First-principles data

| crystal | system | functional | remark | reverse reaction barrier relative to the adsorbed product state [eV] |
|---|---|---|---|---|
| α-cristobalite SiO2(101) terminated by 4.9 non-geminal single silanol groups per nm² | reaction O-Zr(NMe2)3* + NH3 → O-Zr(NH2)(NMe2)2* + HNMe2 (co-reactant's ligand exchange; following O-H* + Zr(NMe2)4 → O-Zr(NMe2)3* + HNMe2; the grafted Zr is bonded to one O and one OH of the surface), slab model with a 1.63 nm² lateral cell | rev-vdW-DF2//r2SCAN+rVV10 | r2SCAN+rVV10 missed its lab check on barriers; a barrierless path may exist; a lower path may exist; other bonds change too | 2.17 |